Computed values

At the r²SCAN+rVV10 level, CaScSb (P4/nmm, No. 129) shows a PDOS(EF) of calcium 3d orbitals per eV per atom of Ca of 0.15, a PDOS(EF) of scandium 3d orbitals per eV per atom of Sc of 0.42, a PDOS(EF) of antimony 5s orbitals per eV per atom of Sb of 0.004 and a PDOS(EF) of antimony 5p orbitals per eV per atom of Sb of 0.051.